Calculated properties

When a neutral Ni monovacancy (VNi) in Li2NiIn (space group No. 216) (32-atom cell) is calculated with r²SCAN, the average DOS within approximately ±0.4 eV of the Fermi level is 0.412 states/eV per atom.

When neutral In on the Al site (InAl) in In2AlPSb2 (space group No. 156) (24-atom cell) is calculated with PBEsol, the average DOS within approximately ±0.4 eV of the Fermi level is 0.085 states/eV per atom.

When neutral Ga on the In site (GaIn) in AuInGa (space group No. 216) (24-atom cell) is calculated with PBEsol (remark: doubtful), the average DOS within approximately ±0.4 eV of the Fermi level is 0.306 states/eV per atom.

When Sb on the Sn site (SbSn) in IrSn2 (space group No. 225) (12.5% Sb) is calculated with LDA, the average DOS within approximately ±0.4 eV of the Fermi level is 0.322 states/eV per atom.

When GeSiCSn (space group No. 156) is calculated with LDA, the average DOS within approximately ±0.4 eV of the Fermi level is 0.073 states/eV per atom.

We ran PBEsol on Pb substituting for Ta in TaNbWP3 (space group P3m1) (1 in 4) and found that its average DOS within approximately ±0.4 eV of the Fermi level is 0.440 states/eV per atom.

We ran PBEsol on Ge on the In site (GeIn) (site 3 of 3) in PtHgIn (space group No. 156) (1 in 12) and found that its average DOS within approximately ±0.4 eV of the Fermi level is 0.370 states/eV per atom.

When Re4As6S3 (space group No. 160) is calculated with LDA (remark: doubtful), the average DOS within approximately ±0.4 eV of the Fermi level is 0.099 states/eV per atom.

When ordered Zr0.5Ti0.5GeSi (space group No. 3) is calculated with r²SCAN, the average DOS within approximately ±0.4 eV of the Fermi level is 0.344 states/eV per atom.

When TiCoSi (space group No. 157) is calculated with LDA, the average DOS within approximately ±0.4 eV of the Fermi level is 0.749 states/eV per atom.

When Ge substituting for As (site 7 of 7) in SbAs7 (space group Pm) (1 in 28) is calculated with PBE+D3(BJ), the average DOS within approximately ±0.4 eV of the Fermi level is 0.173 states/eV per atom.

When Pd6NiPtGe4Si4 (space group No. 8) is calculated with PBE, the average DOS within approximately ±0.4 eV of the Fermi level is 0.274 states/eV per atom.